## Al5In3PAs7 in Pm, neutral P_i, 32 atoms per supercell
GGA-PBEsol results
theoretical maximum gap around the Fermi energy: 0.282 eV
theoretical ε(lowest unoccupied) − ε(highest occupied): 0.000 eV

## Al3Ga2InP6 in P1, Ge_Ga, 1/6 substitution
HLE17 results
theoretical maximum gap around the Fermi energy: 1.927 eV
theoretical ε(lowest unoccupied) − ε(highest occupied): 0.000 eV

## Pb5S3Se2 in Fmmm
HSE results
theoretical maximum gap around the Fermi energy: 0.804 eV
theoretical ε(lowest unoccupied) − ε(highest occupied): 0.804 eV

## V4O9Br in Cm, middle pair
r2SCANh results
theoretical maximum gap around the Fermi energy: 1.049 eV
theoretical ε(lowest unoccupied) − ε(highest occupied): 0.487 eV
total spin moment m_s of the cell: 2 μB
maximum local spin moment: 0.761 μB